Computed values

* K3I2Br (P-3m1): HSE06 theoretical least direct gap 4.94 eV, theoretical band gap with spin-orbit coupling 4.60 eV, theoretical least direct gap with spin-orbit coupling 4.60 eV
* CaNb10O18 (Pc, No. 7): HSE06 theoretical least direct gap 1.06 eV, theoretical band gap with spin-orbit coupling 0.90 eV